one Al adatom on strained Cu(100) (εxx = εyy = +1.5%) / DFT (PBEsol) (remark: not checked against measurements) / hopping barrier along the easiest diffusion direction: 0.561 eV / exchange diffusion barrier with a surface atom: 0.626 eV